DFT results

ZnS (space group R3m) by DSH+SOC → theoretical direct gap Eg,dir 3.999 eV; vs experiment: ZnS (zincblende, F-43m): band gap 3.7 eV (300 K)